Q: What does r2SCAN+rVV10 give for the etch step (*O)2SiF2 + HF(g) → (*O)SiF3 + *OH (HF breaking the Si-O back bond; once the site has reacted with 1 HF) on a-SiO2 surface at a coverage of 4.1 F nm⁻² (central Si with r(Si–F) = 1.56, 1.57 Å and r(Si–O) = 1.60, 1.60 Å before reaction, scissile bond 1.60 Å, A_cell = 1.45 nm²) (remark: one patch of a glass that a learned potential made; one site of one small amorphous model; the surface is metastable, as it has a lower form)?
A: The r(Si–F) (newly formed bond, product) is 1.57 Å and the r(O–H) (newly formed bond, product) is 0.97 Å.